First-principles data

| compound | space group | system | method | calculated band-gap energy [eV] | lab value |
|---|---|---|---|---|---|
| Ba$_5$Al$_{16}$S$_{29}$ | P1 | - | HSEsol | 3.19 | - |
| NaGaH4 | I41/a | - | HSE06 | 4.90 | - |
| KBaBi | Pnma | - | HSE06 | 0.89 | - |
| cubic rubidium hexaiodostannate(IV) | - | - | HSEsol | 0.79 | - |
| aluminium trifluoride (AlF$_3$) | C2/c | - | HSE06 | 10.33 | AlF3 (R-3c): band gap 11.0 eV (approximate value) |
| IrPt2B2H | P63/mmc | no spin | r2SCAN | 0.00 | - |
| Ba$_4$O(IO$_6$)(OH) | Amm2 | - | HSE06 | 2.65 | - |
| Rb2LiScF6 | Fm-3m | - | evGW0 | 12.47 | - |
| CsAuO | Cmcm | - | GW (G0W0@HSE06) | 3.55 | - |
| Ba4Ni3O9 | P312 | - | r2SCAN+U | 1.95 | - |
| Rb2SbBrCl4 | P1 | - | DD-RSH-CAM with spin-orbit coupling | 5.55 | - |
| NaLu$_2$TaO$_4$F$_4$ | I-42m | - | DD-r2SCANH with spin-orbit coupling | 9.00 | - |